DFT results

Q: What does r2SCAN+rVV10 give for TiSnS₂Se₂ (P3̄m1, #164)?
A: The lattice constant a is 3.637 Å, the lattice constant c is 11.98 Å, the density is 4.703 g/cm³ and the mean distance to the nearest neighbour is 2.569 Å.

Task: estimate the vdW-DF3-opt1 result for strontium metaniobate (P3̄1m, #162) (remark: doubtful).
Answer: hole mass (harmonic mean over directions) 3.479 m_e

Task: estimate the DFT-LDA result for monoclinic benzene (C6H6) (P21/c) (at 1 GPa) (remark: doubtful).
Answer: hole mass (harmonic mean over directions) 1.952 m_e

Q: What does r2SCAN0 give for BaGeS₂O₈ (R3̄m, #166)?
A: The calculated band gap is 6.21 eV.